Relaxed structures from a DFT study of C on As's site next to a vacancy of As in AlAs (F-43m)

They can include metastable forms, forms that only their symmetry keeps from distorting, and reference structures, such as a clean host or a free molecule. Many lattices were held, and may come from another functional. Learned potentials proposed many of the starting structures, and made any amorphous part.

A supercell with the defect (32 Al, 30 As and 1 C atoms, charge +2), relaxed in r2SCAN:
63
Lattice="0 0 11.3573 0 11.3574 0 -11.3574 0 0" pbc="T T T"
Al -0.076 5.629 0.01
Al -8.469 8.594 0.01
Al -5.383 0.19 0.288
Al -3.029 2.543 0.288
C -4.183 1.344 1.444
As -1.483 4.173 1.395
As -9.984 7.145 1.358
As -7.013 10.001 1.395
As -1.457 9.974 1.415
As -9.952 1.384 1.467
As -4.224 7.113 1.467
Al -2.992 0.153 2.607
Al -0.051 2.837 2.838
Al -2.797 5.627 2.838
Al -5.677 8.569 2.838
Al -8.466 11.315 2.838
Al -5.124 2.285 2.872
Al -0.049 8.566 2.851
Al -8.867 6.027 3.16
As -7.032 1.436 4.175
As -1.466 1.379 4.197
As -4.275 4.192 4.175
As -4.219 9.984 4.197
As -9.95 4.21 4.282
As -7.049 7.11 4.281
As -1.422 7.085 4.255
As -9.925 9.939 4.255
Al -8.453 2.824 5.674
Al -2.83 2.801 5.659
Al -5.663 5.612 5.674
Al -0.025 5.676 5.708
Al -8.516 8.541 5.707
Al -2.839 8.532 5.66
Al -5.641 11.348 5.659
Al -0.013 11.356 5.66
As -9.916 1.417 7.096
As -4.246 1.406 7.105
As -7.076 4.236 7.107
As -1.437 4.23 7.092
As -9.931 7.092 7.097
As -4.257 7.076 7.096
As -1.412 9.93 7.091
As -7.069 9.955 7.092
Al -5.666 2.827 8.522
Al -0.047 2.804 8.525
Al -2.835 5.633 8.535
Al -8.502 5.663 8.479
Al -11.353 8.514 8.511
Al -5.644 8.565 8.525
Al -2.82 11.338 8.534
Al -8.473 11.353 8.534
As -9.958 4.288 9.918
As -7.127 7.118 9.918
As -1.423 7.084 9.925
As -9.923 9.941 9.926
As -6.965 1.37 10.025
As -1.481 1.426 10
As -4.21 4.125 10.025
As -4.266 9.998 10
Al -8.813 2.502 11.042
Al -5.342 5.973 11.042
Al -2.814 8.542 11.333
Al -0.024 11.331 11.333

A supercell with the defect (32 Al, 30 As and 1 C atoms, charge +2), relaxed in HSE06:
63
Lattice="0 0 11.3573 0 11.3574 0 -11.3574 0 0" pbc="T T T"
Al -0.078 5.629 0.009
Al -8.469 8.597 0.009
Al -5.38 0.19 0.291
Al -3.029 2.54 0.29
C -4.185 1.346 1.444
As -1.484 4.172 1.394
As -9.989 7.15 1.355
As -7.011 10.002 1.394
As -1.457 9.975 1.414
As -9.955 1.382 1.47
As -4.221 7.115 1.47
Al -2.993 0.153 2.601
Al -0.053 2.838 2.839
Al -2.795 5.626 2.838
Al -5.677 8.571 2.839
Al -0.05 8.567 2.85
Al -8.466 11.312 2.838
Al -5.117 2.277 2.881
Al -8.878 6.039 3.168
As -7.032 1.432 4.177
As -1.468 1.378 4.195
As -4.27 4.19 4.177
As -4.218 9.987 4.195
As -9.952 4.21 4.283
As -7.049 7.112 4.283
As -1.421 7.085 4.256
As -9.925 9.938 4.256
Al -8.452 2.824 5.674
Al -2.829 2.8 5.66
Al -5.662 5.611 5.674
Al -0.024 5.675 5.709
Al -8.514 8.541 5.708
Al -2.839 8.532 5.659
Al -5.641 11.347 5.659
Al -0.013 11.356 5.659
As -9.916 1.417 7.097
As -4.246 1.406 7.106
As -7.076 4.236 7.106
As -1.437 4.229 7.092
As -9.931 7.092 7.097
As -4.257 7.076 7.097
As -1.413 9.931 7.091
As -7.068 9.955 7.091
Al -5.667 2.827 8.523
Al -0.047 2.805 8.525
Al -2.835 5.631 8.534
Al -8.502 5.662 8.478
Al -11.354 8.515 8.511
Al -5.645 8.565 8.525
Al -2.82 11.337 8.535
Al -8.47 11.353 8.533
As -9.96 4.288 9.916
As -7.128 7.121 9.916
As -1.424 7.084 9.925
As -9.924 9.943 9.924
As -6.963 1.366 10.024
As -1.481 1.427 10.001
As -4.205 4.124 10.024
As -4.267 9.999 10.001
Al -8.822 2.492 11.032
Al -5.331 5.982 11.032
Al -2.814 8.542 11.334
Al -0.025 11.332 11.334

A supercell with the defect (32 Al, 30 As and 1 C atoms, charge +2), relaxed in PBEsol:
63
Lattice="0 0 11.3573 0 11.3574 0 -11.3574 0 0" pbc="T T T"
Al -0.084 5.632 0.005
Al -8.471 8.602 0.005
Al -5.375 0.19 0.297
Al -3.029 2.535 0.297
As -9.994 7.155 1.345
C -4.182 1.343 1.446
As -1.485 4.169 1.388
As -7.009 10.003 1.388
As -1.458 9.976 1.413
As -9.955 1.379 1.476
As -4.218 7.116 1.476
Al -2.992 0.153 2.599
Al -0.056 2.838 2.84
Al -2.791 5.624 2.84
Al -5.677 8.574 2.84
Al -0.049 8.566 2.848
Al -8.464 11.308 2.839
Al -5.117 2.277 2.883
Al -8.881 6.042 3.165
As -7.034 1.436 4.176
As -1.472 1.373 4.194
As -4.275 4.194 4.177
As -4.213 9.991 4.193
As -9.951 4.204 4.285
As -7.043 7.111 4.285
As -1.419 7.085 4.256
As -9.925 9.937 4.256
Al -0.013 0.001 5.659
Al -8.45 2.823 5.678
Al -2.832 2.8 5.657
Al -5.662 5.61 5.679
Al -0.022 5.673 5.706
Al -8.513 8.539 5.706
Al -2.841 8.531 5.659
Al -5.639 11.35 5.656
As -9.915 1.417 7.098
As -4.244 1.404 7.107
As -7.073 4.234 7.112
As -1.438 4.228 7.089
As -9.934 7.094 7.094
As -4.257 7.076 7.098
As -1.415 9.932 7.088
As -7.067 9.956 7.089
Al -8.466 0 8.536
Al -5.663 2.824 8.527
Al -0.045 2.807 8.527
Al -2.839 5.626 8.536
Al -8.504 5.664 8.475
Al -11.356 8.516 8.507
Al -5.647 8.563 8.527
Al -2.819 11.336 8.538
As -9.962 4.294 9.914
As -7.134 7.122 9.915
As -1.43 7.088 9.919
As -9.927 9.948 9.919
As -6.953 1.356 10.03
As -1.485 1.435 10.002
As -4.195 4.114 10.03
As -4.275 10.003 10.003
Al -8.82 2.492 11.032
Al -5.332 5.98 11.033
Al -2.82 8.541 11.332
Al -0.023 11.338 11.332

A supercell with the defect (32 Al, 30 As and 1 C atoms, charge +2), relaxed in RPBE:
63
Lattice="0 0 11.3573 0 11.3574 0 -11.3574 0 0" pbc="T T T"
Al -0.083 5.633 0.006
Al -8.473 8.601 0.006
Al -5.377 0.19 0.295
Al -3.029 2.538 0.294
As -9.984 7.145 1.344
C -4.186 1.347 1.441
As -1.485 4.171 1.388
As -7.01 10.003 1.388
As -1.456 9.974 1.414
As -9.949 1.387 1.478
As -4.226 7.11 1.478
Al -2.996 0.156 2.6
Al -0.058 2.838 2.84
Al -2.791 5.626 2.839
Al -5.677 8.575 2.84
Al -0.043 8.56 2.846
Al -8.465 11.309 2.839
Al -5.126 2.286 2.871
Al -8.864 6.024 3.152
As -7.04 1.446 4.167
As -1.473 1.373 4.195
As -4.285 4.199 4.168
As -4.213 9.991 4.195
As -9.945 4.2 4.278
As -7.039 7.104 4.278
As -1.419 7.085 4.257
As -9.924 9.936 4.257
Al -0.013 0.001 5.66
Al -8.45 2.822 5.679
Al -2.837 2.805 5.651
Al -5.661 5.61 5.679
Al -0.018 5.67 5.701
Al -8.509 8.535 5.701
Al -2.841 8.531 5.66
Al -5.645 11.356 5.651
As -9.915 1.418 7.099
As -4.245 1.406 7.104
As -7.073 4.234 7.112
As -1.438 4.228 7.09
As -9.932 7.092 7.091
As -4.257 7.075 7.1
As -1.415 9.932 7.09
As -7.068 9.956 7.089
Al -8.464 0.004 8.54
Al -5.663 2.824 8.526
Al -0.04 2.81 8.531
Al -2.844 5.625 8.54
Al -8.504 5.664 8.475
Al -11.355 8.515 8.507
Al -5.65 8.558 8.53
Al -2.82 11.338 8.538
As -9.954 4.298 9.923
As -7.138 7.114 9.923
As -1.43 7.087 9.92
As -9.927 9.948 9.92
As -6.952 1.364 10.035
As -1.483 1.437 10.002
As -4.203 4.112 10.035
As -4.277 10.001 10.003
Al -8.804 2.508 11.048
Al -5.348 5.965 11.049
Al -2.823 8.538 11.334
Al -0.02 11.341 11.334
